Task: estimate the ωB97M-V//ωB97X-D3(BJ) result for the gas-phase dissociation Al(iPr)Cl⁻ → AlCl⁻ + iPr (remark: not checked against measurements).
Answer: 0 K dissociation energy 2.53 eV